DFT results

We ran HSE06 on tetragonal CuZn2Al in I4/mmm and found that its mean density of states in a window of roughly ±0.4 eV centred on E_F is 0.271 states/eV per atom.

When a (001) slab of tetragonal Rb2HgGeSe4 in I-42m (17.3-Å-thick slab) is calculated with LDA, the work function is 5.39 eV.

When the (11-20) surface of CsO3Cl in R3m (6.3 Å film) is calculated with r²SCAN, the surface energy is 0.18 J m⁻².

We ran PBEsol on tetragonal LaSc2Ni in P4/mmm and found that its atomic volume is 21.7 A^3/atom.

We ran r²SCAN on a (11-20) slab of hexagonal SrAuP in P-6m2 (8.5-Å-thick slab) and found that its E_vac − E_CBM is 3.09 eV.

We ran LDA on cubic Sr6ZrO8 in Fm-3m (remark: doubtful: it includes the strain energy of another functional's geometry) and found that its formation energy from the elements is -3.25 eV per atom.

We ran SCAN on a neutral niobium vacancy in rhombohedral CaB2NbO6 in R-3 (40 atoms/cell) and found that its mean density of states in a window of roughly ±0.4 eV centred on E_F is 0.282 states/eV per atom.

We ran HSE06 on the (100) surface of K3OBr in P4/mbm (10.9 Å film) and found that its ⟨d_NN⟩ is 2.691 Å, its separation of the film's two opposite outermost atomic planes is 9.939 Å and its shortest interatomic contact is 2.382 Å.